Simulation summary

crystal  symmetry  system  experiment  method  result
Ba5TaN4F2  Cm  nitrogen-site sulfur (4-fold site), 1 in 12  -  DFT-r2SCAN  density of states within about 0.4 eV of the Fermi energy 0.225 states/eV per atom
CoPt2Pd2  I4/mmm  (110) surface, 5.7 Å film  -  AM05  work function 5.08 eV
Au4Cu3  I4/mmm  -  -  DFT-PBEsol  min. optical phonon freq. at Γ (imag. as negative) 51.35 cm-1
24R-silicon carbide  -  -  band gap 2.73 eV (24R, 8 K, exciton energy gap)  DFT-HSE06  computed largest energy gap near the Fermi level 2.614 eV; computed HOMO-LUMO gap 2.614 eV
SnPtO4  -  sheet  -  HSEsol  computed largest energy gap near the Fermi level 3.732 eV; computed HOMO-LUMO gap 3.732 eV
BaSrSn2F12  R-3m  -  -  DFT-r2SCAN  me* 0.61 m₀
Ba2YPd3Sb4  C222  antimony-site tin (site 2 of 3), 1 in 12  -  r²SCAN+SOC  density of states within about 0.4 eV of the Fermi energy 0.368 states/eV per atom
Sr2IrAuIn4  Amm2  neutral Ir vacancy, 32-atom cell  -  DFT-r2SCAN  mean outward relaxation of the nearest neighbours around the defect 0.022 Å; largest atomic shift in the host crystal 0.113 Å
ceria (CeO2)  Fm-3m  -  band gap 3.2 eV (cubic)  MVS  computed largest energy gap near the Fermi level 2.277 eV; computed HOMO-LUMO gap 2.277 eV
rock-salt lead polonide  -  neutral interstitial oxygen, 32-atom cell, Po-rich  -  DFT-r2SCAN  energy of formation 0.07 eV
AgCuZnSnTe4  I-4  Ti substituting for Sn, 1 in 4  -  DFT-HSE06  computed largest energy gap near the Fermi level 0.835 eV; computed HOMO-LUMO gap 0.835 eV
V3SiGe5  C2  -  -  DFT-PBEsol  density of states within about 0.4 eV of the Fermi energy 0.516 states/eV per atom; mixing enthalpy with respect to P6222 VSi2 and P6222 VGe2 14.50 meV atom⁻¹